transition-state theory on r2SCAN+rVV10 gives tetrakis(dimethylamido)hafnium adsorbed on a full inhibitor layer of chlorotrimethylsilane (bound by SiMe3Cl → SiC3H8Cl* + ½ H2; 1.9 per nm²), less one molecule per cell, on clean Ru(0001) (1.57 nm² cell) (remark: not checked against measurements; the inhibitors move aside, over an unknown barrier; the reference layer relaxed to a lower form; with estimated vibrations) an Arrhenius activation energy of molecular desorption at 250 °C of 2.46 eV, a log10 of the attempt frequency for molecular desorption in s⁻¹ at 250 °C of 23.6, a log10 k_des (k_des in s⁻¹) for desorption of the intact molecule at 150 °C of -5.8, a log10 k_des (k_des in s⁻¹) for desorption of the intact molecule at 250 °C of -0.2 and a log10 k_des (k_des in s⁻¹) for desorption of the intact molecule at 350 °C of 3.6.

ωB97X-D3(BJ) predicts that the gas-phase reaction SiCl3(CH2CH2CH3) + SiH(NH2)3 → SiHCl2(CH2CH2CH3) + SiCl(NH2)3 (second reactant: a molecular model of a hydride on nitride; surface modeled: silicon nitride) has a r(Si–Cl) of the reacting bond in the first reactant of 2.04 Å, a BO_Mayer(Si–Cl) of the reacting bond in reactant 1 of 1.20, a Hirshfeld charge q_Si in reactant 1 of 0.36 e, a reacting Si-H bond distance in reactant 2 of 1.49 Å, a Si–H Mayer bond order in the second reactant (reacting bond) of 0.95 and a Si Hirshfeld charge (reactant 2) of 0.42 e.